NbSn2S6, point defect V_Nb[0] in a sheet, 36-atom simulation cell by r2SCAN => density of electronic states g(E) within roughly 0.4 eV on either side of the Fermi level 0.400 states/eV per atom
Ga5AlN5As (Cm), point defect P_N (site 3 of 5), 1 in every 15 substituted by r2SCAN-L => density of electronic states g(E) within roughly 0.4 eV on either side of the Fermi level 0.039 states/eV per atom
ZrV2B2 (I4/mmm), (100) surface, 6.8 Å film by mBEEF => density of electronic states g(E) within roughly 0.2 eV on either side of the Fermi level 0.828 states/eV per atom
CdZn3Te4 (P1), point defect Cd_Zn[0] (site 2 of 3), 32-atom simulation cell by SCAN+rVV10 => calculated largest eigenvalue gap in the neighborhood of the Fermi level 1.269 eV, calculated energy gap between occupied and unoccupied states 1.269 eV
Sc3Zn4Si2 (P-62m), (10-10) slab, 22.2 Å thick by HSE06 => density of electronic states g(E) within roughly 0.2 eV on either side of the Fermi level 0.271 states/eV per atom
Zr10Cu4InGa (Cmmm) by r2SCAN => mean bond length at the Ga site for 12-fold coordination 3.096 Å
TiTaMo2 (P4mm), (110) surface, 4.4 Å film by r2SCAN => density of electronic states g(E) within roughly 0.2 eV on either side of the Fermi level 1.480 states/eV per atom
Cr4AlTe8 (F-43m) by MACE-MPA-0 (machine-learned potential) => polycrystalline P-wave velocity 3.170 km s⁻¹, shear sound speed (polycrystalline) 1.716 km s⁻¹, Debye temperature from elastic wave velocities 187.6 K
orthorhombic DyAlO3, (0 0 1) slab, 10.3 Å thick by HSE06 => magnetic moment per atom 1.00 μB/atom
MgLa3Al2 (P-3m1) by HSE06 => density of electronic states g(E) within roughly 0.4 eV on either side of the Fermi level 0.550 states/eV per atom
MgC2 (P4_2/mnm), point defect Ta_Mg, 1 in every 16 substituted by HSE06 => length of lattice vector a 3.928 Å, cell length c 4.878 Å, average distance from the dopant site to its 2 nearest neighbors 2.188 Å, volumetric strain based on volume per atom -1.421 %
MoBr4 (C2/m), point defect Se_Br (site 1 of 3), 1 in every 24 substituted by rVV10 => total magnetization of the cell 4.998 μ_B, largest on-site spin moment 0.748 μ_B
Y3GaO (Cmcm), Cd substituting for Ga, 1 in 6 by r2SCAN-L => density of electronic states g(E) within roughly 0.4 eV on either side of the Fermi level 0.707 states/eV per atom
Pd2AsTe (P2_1/c) by PBEsol (remark: without LO-TO splitting) => highest Γ-point phonon frequency 203 1/cm
Y2GeSb, slab model of the (001) surface, thickness t ≈ 8 Å (ordered-cell indices), La substitution at the outermost Y sites by PBEsol => work function 3.34 eV
Cu2CdSnTe4 (I-42m), point defect Pt_Cd, 1 in every 4 substituted by HSE06 => substitution energy 1.52 eV